Compound  Symmetry  System  Theory  Remark  Result
gas-phase dissociative electron attachment e⁻ + TiCpBr3 → TiCpBr2⁻ + Br  -  -  ωB97M-V//ωB97X-D3(BJ)  not checked against measurements; far from the other functionals  thermochemical threshold energy at 0 K 0.86 eV
the reaction Mo((CH3)3CN)2(N(CH3)2)2* → Mo((CH3)3CN)(N(CH3)2)2* + (CH3)3CN* on Mo(110) precovered with 3.4 N(CH3)2 per nm²  -  1.75 nm² cell  RPBE//rev-vdW-DF2  -  energy of the transition state relative to the gas-phase reactant 6.65 eV
Pt  Fm-3m  decohesion at a (111) layer of silicon atoms substituting for platinum, silicon sheet concentration 3.72/nm², equivalent to 1 in every 4 primitive planar cells, neutral supercell, split at an interlayer distance of 2.27 Å  r²SCAN  not checked against measurements; a lower, probably false magnetic state was set aside  relaxed work of separation (both faces together) 3.01 J/m²
O2* → 2 O* on the Si-terminated (10-12) surface of NbSi2  -  -  optB88-vdW//rev-vdW-DF2  the same calculation in rev-vdW-DF2 missed its lab check; it probably has a faster way to split; no saddle, as the path falls straight to the products; the top lies below the separated reactants or products  energy of the proposed path's top above the adsorbed reactant -0.08 eV; energy of the proposed path's top relative to the gas-phase reactant -2.80 eV
amorphous Al2O3 with 7.2 OH per nm², carrying the product of Mo(cht)(CO)3 → Mo(cht)(CO)2* + CO  -  reaction Mo(cht)(CO)2* + H2 → Mo(cht)(CO)(H2)* + CO, cell footprint 1.11 nm²  r2SCAN+rVV10  not checked against measurements; one patch of a glass that a learned potential made; the ligand could probably leave far faster unaided; the slab has a lower form  activation barrier (from the adsorbed state) 1.90 eV; transition-state energy (relative to the separated reactants) 1.76 eV
gas-phase reaction CdF2 → CdF + F  -  -  a collision-limit estimate on PBE0-D3(BJ)  not checked against measurements  log10 of an upper bound on the high-pressure rate constant in s⁻¹ (200 °C) -28.8; log10 of an upper bound on the high-pressure rate constant in s⁻¹ (300 °C) -20.8; log10 of an upper bound on the high-pressure rate constant in s⁻¹ (400 °C) -15.2
the gas-phase ion-pair formation e⁻ + ReF → Re⁺ + F⁻ + e⁻  -  -  ωB97M-V//ωB97X-D3(BJ)  not checked against measurements; unsure, as CCSD(T) disagrees; includes a large, rough spin-orbit shift; a ground state's spin is unsure  thermochemical threshold energy at 0 K 9.11 eV
gas-phase dissociation Ti(NH2)2(NMe2)⁺ → Ti(NH2)2⁺ + NMe2  -  -  ωB97M-V//ωB97X-D3(BJ)  not checked against measurements; unsure, as CCSD(T) disagrees  dissociation energy at 0 K 3.69 eV
SiIN(C(CH3)(NCH(CH3)2))(CH(CH3)2) adsorbed on Ni-terminated δ-Ni2Si(100) (axes b < a < c)  -  -  RPBE//rev-vdW-DF2  the same calculation in rev-vdW-DF2 missed its lab check  formation energy (against CH4(g), NH3(g), SiH4(g), HI(g) and H2(g)) 6.82 eV
AlPd2  Pnma  r2SCAN cell and atomic positions, with c > a > b  r²SCAN  -  ballistic conductance per area (across the (111) plane) 0.597 ×10¹⁵ S/m²
reaction SiHI2(a) → SiHI(a) + I(a) on RhSi(011) in the MnP structure with Si termination (axes b < a < c)  -  -  rev-vdW-DF2  -  Si-I distance in the transition state (breaking bond) 2.71 Å; magnitude of the transition state's imaginary frequency (rigid slab) 36 cm-1; net Bader charge on the adsorbate in the transition state 0.12 e; zero-point correction to the forward barrier -0.01 eV
a 5-layer stack of WS2 in AbA CaC AcA CbC BcB stacking  -  sites lettered from the bottom, anions in capitals  LDA  not checked against measurements  calculated band gap 0.94 eV
AlMe2Cl adsorbed on Cu(100), with half a layer of Cl in fourfold hollows (c(2×2))  -  non-dissociative adsorption, θ = 0.99 nm⁻²  rev-vdW-DF2  not checked against measurements; counts from the monomer, though the vapour can be largely dimers  adsorption energy (negative if bound) -0.51 eV
an isolated pair of neutral S and Pd atoms  -  lowest electronic state found, relative to the separate atoms  scalar-relativistic LDA  not checked against measurements  interaction energy (2 Å apart) -4.063 eV
tetragonal (P42/nmc) ZrO2 with Ga on 12.5% of the cation sites and compensating vacancies on 3.12% of the O sites  -  clamped to the polar phase's (111) plane at -2% biaxial strain, in its own lowest orientation, one quasi-random Zr28Ga4O62 cell  r²SCAN  not checked against measurements; the tetragonal cell is distorted, and is tetragonal only on average  mean optical permittivity 4.90
Cl on O's site in amorphous Ga-Zn oxide (Ga:Zn = 5:1)  -  at an O site originally bonded to Ga at 1.84 Å, Ga at 1.92 Å, Ga at 1.96 Å, Fermi level at the conduction band minimum, against ½Cl2 and ½O2  HSE06  a learned potential made the glass; not checked against measurements; one site in one model  formation energy (charge +1) 3.07 eV; formation energy (charge -1) 3.84 eV
SiMe3(NMe2) adsorbed on bare rutile SnO2(110)  -  non-dissociative adsorption, θ = 0.78 nm⁻²  r2SCAN+rVV10  not checked against measurements; depends on the slab's thickness; at best metastable, as a reacted form is lower in r2SCAN+rVV10  adsorption energy (negative if bound) -1.82 eV
single Mo atom on freestanding 1H-MoS2 monolayer with two adjacent S vacancies in the top S layer  -  -  r2SCAN+rVV10  this method missed its lab check  binding energy (at its deepest site, against the free atom, positive if bound) 4.15 eV; energy relative to the free atom (at the transition state for passing through) -1.30 eV; energy relative to bulk Mo (at its deepest site) 1.84 eV; energy relative to bulk Mo (at the transition state for passing through) 4.69 eV; energy relative to an adatom on the pristine sheet (at its deepest site) -2.97 eV; energy relative to an adatom on the pristine sheet (at the transition state for passing through) -0.12 eV
amorphous InGaZnO4 of low density (5.53 g/cm³)  -  O atom (bonded to 1 Ga and 2 Zn; to 1 Ga and 3 Zn without the defect; 2.86 Å from the defect) at interstitial H (charge -1; as a hydroxyl; nearest metals Zn at 2.3 Å, Zn at 2.4 Å, Ga at 3.0 Å, In at 3.0 Å and Zn at 3.0 Å)  r²SCAN  not checked against measurements; a learned potential made the glass; metals trap two of the electrons, and in HSE06 such forms are almost never as stable as charge +1; includes a lasting rearrangement of the glass; without the cell's charged background, about 0.2 eV higher per unit of positive charge; with the core hole its sign may differ  initial-state O 1s binding-energy shift (relative to its element's mean in the defect-free film) -0.31 eV; initial-state O 1s binding-energy shift (relative to the same atom without the defect) 0.16 eV
gas-phase reaction AsF → As + F  -  -  a collision-limit estimate on PBE0-D3(BJ)  not checked against measurements  log10 of an upper bound on the high-pressure rate constant in s⁻¹ (200 °C) -29.7; log10 of an upper bound on the high-pressure rate constant in s⁻¹ (300 °C) -21.9; log10 of an upper bound on the high-pressure rate constant in s⁻¹ (400 °C) -16.4
reaction Rh(cod)(Cp)* → Rh(cyclo[CCHCHCHCH])(cod)* + H* on Rh(111) precovered with 5.7 NH per nm²  -  1.57 nm² cell, cod: 1,5-cyclooctadiene  rev-vdW-DF2  this method missed its lab check on clean surfaces' barriers; it binds differently on the clean surface  energy of the transition state less that on the clean surface, both relative to the gas 0.86 eV
Ni2Al3  P-3m1  randomly placed Al atoms on Ni sites, 12.0 per 100 lattice sites, or 30% of the Ni sites  PBEsol  many defects may have changed form on relaxing  shortest distance from Ni to the nearest Ni 2.62 Å; shortest distance from Ni to the nearest Al 2.30 Å; shortest distance from Al to the nearest Al 2.48 Å
cyclo[CH(O)CHCHCHCH]* + * → cyclo[CCHCH(O)CHCH]* + H* over Ru(10-11)  -  -  rev-vdW-DF2  not checked against measurements  reaction energy (each species adsorbed separately) -0.06 eV
Cr-doped zinc-blende AlN (8.33% of cations replaced)  -  σ = 0, single SQS configuration, Al44Cr4N48  r2SCAN+rVV10  not checked against measurements  energy relative to the wurtzite phase 34.1 meV per formula unit
gas-phase reaction Al(Me-amd)(C2H5)2 → Al(Me-amd) + CH3CH2CH2CH3  -  Me-amd: N,N'-dimethylacetamidinate  optB88-vdW//PBE0-D3(BJ)  not checked against measurements  reaction enthalpy at 298 K 141.8 kJ/mol
a-Ta2O5 (4.7 OH/nm²)  -  bis(ethylcyclopentadienyl)ruthenium adsorbed on a full inhibitor layer of trimethoxy(propyl)silane (bound by Si(nPr)(OMe)3 + H* → SiC5H13O2* + CH4O; 1.6 per nm²), less one molecule per cell,, cell footprint 1.27 nm²  r2SCAN+rVV10  one patch of a glass that a learned potential made; the slab has a lower form  shortest distance from the molecule's C to the surface's H 2.12 Å; height of the precursor's Ru above the undisturbed layer's top heavy atom 1.8 Å; net Bader charge of the adsorbed molecule 0.07 e
monoclinic HfO2  -  substitutional Cd impurity at the Hf site (Cd_{Hf}), overall spin moment 2 μB when the defect charge is +2, 1 μB when it is +1  HSE06  the same atoms are lower as another defect; from an extrapolated curve; such values missed their lab check  relaxation energy (charge +2, from the geometry of charge +1) 0.98 eV; Huang Rhys factor (charge +2, from the geometry of charge +1) 31
non-polar orthorhombic (Pbcn) Hf0.5Zr0.5O2 with Al on 6.25% of the cation sites and Ta on 6.25% of the cation sites  -  stress-free, one quasi-random Hf14Zr14Al2Ta2O64 cell  r2SCAN+rVV10  -  volume per cation site 35.64 Å³
Ar–Sb pair (neutral atoms, isolated)  -  spin-polarized (unrestricted), lowest state found  scalar-relativistic r2SCAN  -  expectation value of S² (0.6 Å apart) 3.76; expectation value of S² (0.7 Å apart) 3.76; expectation value of S² (0.8 Å apart) 3.76; expectation value of S² (0.9 Å apart) 0.76; expectation value of S² (1 Å apart) 0.76; expectation value of S² (1.1 Å apart) 0.76
adsorbed SiH2F on Si-terminated CoSi2(111)  -  -  rev-vdW-DF2  this method missed its lab check  formation energy (against HF(g), SiH4(g) and H2(g)) -1.99 eV
gas-phase dissociation Ru(Me-amd)(CO) → Ru(Me-amd) + CO  -  Me-amd: N,N'-dimethylacetamidinato  ωB97M-V//ωB97X-D3(BJ)  not checked against measurements; far from the other functionals; a ground state's spin is unsure  bond dissociation energy at 0 K 2.35 eV
clean (001) face of WO3 in the monoclinic phase  -  surface O atom (bonded to 2 W; 1.8 Å below the surface's top heavy atom; one of 8 alike)  r2SCAN+rVV10  -  shortest bond length O-W 1.87 Å; longest bond length O-W 1.94 Å